DFT results

orthorhombic Co2Pd6Ni (space group #69), -1.5% (001) biaxial strain
functional: MACE-MPA-0 (machine-learned potential)
strain energy per atom: 4.452 meV atom⁻¹
direction-averaged in-plane stress σ_ip (positive for tension): -3.520 GPa

GaCoF6 (space group R-3), +0.75% uniaxial strain along [0001]
functional: CHGNet 0.3.0 (machine-learned potential)
strain energy per atom: 0.094 meV atom⁻¹
uniaxial tensile stress (negative in compression): 0.292 GPa

B2 TiRu (space group Pm-3m), -1.5% uniaxial strain along [111]
functional: MACE-MPA-0 (machine-learned potential)
strain energy per atom: 2.373 meV atom⁻¹
uniaxial tensile stress (negative in compression): -3.529 GPa

orthorhombic BaSrZr2O6 (space group #44), uniaxially strained by -1% along [100]
functional: PET-MAD-S 1.6 (machine-learned potential)
strain energy per atom: 1.031 meV atom⁻¹
uniaxial tensile stress (negative in compression): -2.299 GPa

tetragonal CuGaSnSe4 (space group #82), under biaxial strain of +2% in the (001) plane, other dimensions fixed
functional: r2SCAN
strain energy per atom: 4.744 meV atom⁻¹
direction-averaged in-plane stress σ_ip (positive for tension): 1.512 GPa

Ge3Si3C2 (space group Pm), +1.5% biaxial strain in the (001) plane
functional: PET-MAD-S 1.6 (machine-learned potential)
strain energy per atom: 5.375 meV atom⁻¹
direction-averaged in-plane stress σ_ip (positive for tension): 3.473 GPa

rhombohedral Al7P2As3Bi2 (space group #160), under biaxial strain of +1.6% in the (0001) plane, other dimensions fixed
functional: SevenNet-0 (machine-learned potential)
strain energy per atom: 4.953 meV atom⁻¹
direction-averaged in-plane stress σ_ip (positive for tension): 1.930 GPa

Fe4Ir (space group I4/m), -2.4% biaxial strain in the (100) plane
functional: PBEsol
remark: doubtful
strain energy per atom: 14.30 meV atom⁻¹

CuV2O6 (space group P-1), -2.4% biaxial strain in the (001) plane
functional: PET-OMat-S (machine-learned potential)
strain energy per atom: 4.731 meV atom⁻¹
direction-averaged in-plane stress σ_ip (positive for tension): -2.229 GPa

orthorhombic V2WO8 (space group #35), -0.5% (001) biaxial strain
functional: MACE-MPA-0 (machine-learned potential)
strain energy per atom: 0.742 meV atom⁻¹
direction-averaged in-plane stress σ_ip (positive for tension): -1.760 GPa

hexagonal Cu10AlIn (space group #189), -2% (0001) biaxial strain
functional: PET-OMat-S (machine-learned potential)
strain energy per atom: 8.037 meV atom⁻¹
direction-averaged in-plane stress σ_ip (positive for tension): -5.305 GPa

rhombohedral Ca2AuO2I (space group #166), -0.75% (10-10) biaxial strain
functional: LDA
strain energy per atom: 0.849 meV atom⁻¹
direction-averaged in-plane stress σ_ip (positive for tension): -0.857 GPa

tetragonal RuIn3 (space group #136), +3% (110) biaxial strain
functional: PBEsol
strain energy per atom: 20.40 meV atom⁻¹
direction-averaged in-plane stress σ_ip (positive for tension): 4.778 GPa

β-HgS (space group #216), -3.6% [111] uniaxial strain, lateral dimensions fixed
functional: rSCAN
strain energy per atom: 9.728 meV atom⁻¹
uniaxial tensile stress (negative in compression): -3.147 GPa

triclinic C20H19NO4 (space group #2), -1.2% (010) biaxial strain
functional: rVV10
strain energy per atom: 0.016 meV atom⁻¹
direction-averaged in-plane stress σ_ip (positive for tension): -0.158 GPa

tetragonal Pu3Sn (space group #99), under biaxial strain of +1.5% in the (100) plane, other dimensions fixed
functional: PBEsol
remark: doubtful
strain energy per atom: 4.833 meV atom⁻¹

hexagonal CaAuSb (space group #186), under biaxial strain of +2.4% in the (10-10) plane, other dimensions fixed
functional: PET-OMat-S (machine-learned potential)
strain energy per atom: 8.814 meV atom⁻¹
direction-averaged in-plane stress σ_ip (positive for tension): 2.219 GPa

Tl5Br4I (space group C2/m), +3% biaxial strain in the (001) plane, other dimensions held
functional: PET-OMAD-S (machine-learned potential)
strain energy per atom: 8.546 meV atom⁻¹
direction-averaged in-plane stress σ_ip (positive for tension): 1.162 GPa

Ba2ScTaO6 (space group P4/mmm), -1.5% uniaxial strain along [001]
functional: LDA
strain energy per atom: 2.854 meV atom⁻¹
uniaxial tensile stress (negative in compression): -4.316 GPa

monoclinic W5Mo7 (space group #10), -1% (001) biaxial strain
functional: r2SCAN
strain energy per atom: 5.034 meV atom⁻¹
direction-averaged in-plane stress σ_ip (positive for tension): -5.005 GPa

rhombohedral Cd7Se3Te4 (space group #160), +3.6% shear, axes [1-100] and [0001]
functional: bond-order (force field)
strain energy per atom: 2.079 meV atom⁻¹
σ_shear: 0.582 GPa

hexagonal Sc3YN2 (space group #194), -1.2% (0001) biaxial strain
functional: PET-MAD-S 1.6 (machine-learned potential)
strain energy per atom: 3.932 meV atom⁻¹
direction-averaged in-plane stress σ_ip (positive for tension): -3.221 GPa

trigonal In2AlN3 (space group #156), +1.5% [0001] uniaxial strain, lateral dimensions fixed
functional: PBEsol
strain energy per atom: 2.503 meV atom⁻¹
uniaxial tensile stress (negative in compression): 4.369 GPa

rhombohedral Mg2AlBiO6 (space group #146), -0.8% (0001) biaxial strain
functional: MACE-MPA-0 (machine-learned potential)
strain energy per atom: 1.489 meV atom⁻¹
direction-averaged in-plane stress σ_ip (positive for tension): -2.712 GPa